{"compound": "Pd2Si", "space_group": "P-62m", "system": "0.2 at.% excess Pd", "method": "PBEsol + dilute-defect thermodynamics", "remark": "the same calculation in r2SCAN missed its lab check on diffusion in compounds; a lower path may exist; may depend on the cell's size; the crystal distorts easily, so it may depend on the cell", "effective activation energy for divacancy-mediated diffusion in the basal plane at 300 °C (formation + migration) [eV]": 2.95}
{"compound": "CoSi", "space_group": "P213", "system": "0.2 at.% excess Si", "method": "PBEsol + dilute-defect thermodynamics", "remark": "the same calculation in r2SCAN missed its lab check on diffusion in compounds; a lower path may exist", "Q2V,eff at 300 °C (E_f,2V + Em,2V) [eV]": 4.39}